Computed values

| crystal | space group | case | method | longest distance from Ge to its first shell of neighbours [Å] | change in volume [%] |
|---|---|---|---|---|---|
| Ge6Se5Te | C2/m | at 2 GPa | r2SCAN | 3.066 | -4.507 |